Calculated properties

SevenNet-0 (machine-learned potential) predicts that Ta3Pd2 [I4/mmm] (-1% biaxial strain in the (001) plane) (remark: without LO-TO splitting) has a top zone-centre optical mode of 179 1/cm.